Simulation summary

| crystal | case | functional | remark | result |
|---|---|---|---|---|
| anatase TiO$_{2}$(001) without adsorbates | etch step HCl(g) → Cl (on 1 Ti) + H (on 1 O), with the surface's Ti-O parted (HCl splitting its H-Cl bond, starting over Ti and O), 1.28 nm² cell | RPBE//r2SCAN+rVV10 | not checked against measurements; other bonds change too; the surface is metastable, as it has a lower form | ΔE of the same dissociation (separated reactants → most stable product found, not necessarily bonded as written) -1.72 eV |
| (0001) surface of β-Si$_{3}$N$_{4}$ covered with NH$_{2}$ (6.0 nm⁻²) and NH (6.0 nm⁻²) | reaction N-SiH2Me* + NH3 → N-SiHMe(NH2)* + H2 (co-reactant's ligand exchange; following N-H* + SiH3Me → N-SiH2Me* + H2; the grafted Si is bonded to one NH of the surface), 1.50 nm² cell | rev-vdW-DF2//r2SCAN+rVV10 | not checked against measurements | adsorption energy E$_{ads}$ of the reactant (negative = exothermic) -0.26 eV; final-state energy with the by-product desorbed, referenced to the isolated reactants -0.44 eV; energy of the separated products relative to the separated reactants for the best site identified -0.52 eV; reaction energy ΔE from non-interacting reactants to adsorbed products, desorption not included -0.50 eV; gaseous product desorption energy 0.06 eV |